r2SCAN+rVV10 gives the etch step F(g) → F (on the site's own Si), with the surface's Si-Si parted (the first reaction of F• near the Si-Ge dimer bond of (*GeF)(*Si)2SiF) on Si0.5Ge0.5(100)-(2×1) with its dimer atoms each bearing one F (at a site where one Si atom starts bonded to F at 1.59, Si at 2.35, Si at 2.36, Ge at 2.47 Å, 1.22 nm² cell) (remark: its electronic state is in doubt; one random arrangement of the alloy) a bond distance of the new Si–F bond in the final state of 1.59 Å. r2SCAN+rVV10 gives the etch step (*NH)2(*O)Si(OH) + HF(g) → (*NH)2SiF(OH) + *OH (HF breaking the Si-O back bond) on amorphous Si2N2O surface bearing 1.7 NH2 groups, 3.4 OH groups and 3.4 NH groups per square nanometer (at the Si that starts bonded to O at 1.62, O at 1.66, N at 1.70 and N at 1.73 Å, whose 1.66 Å bond breaks, 1.18 nm² cell) (remark: its edge-sharing tetrahedra may be unusually reactive; one patch of a glass that a learned potential made; one site of one small amorphous model; the product has a lower form; the surface is metastable, as it has a lower form) a bond length d_Si–F in the product for the bond formed in the reaction of 1.60 Å and a bond length d_O–H in the product for the bond formed in the reaction of 0.97 Å.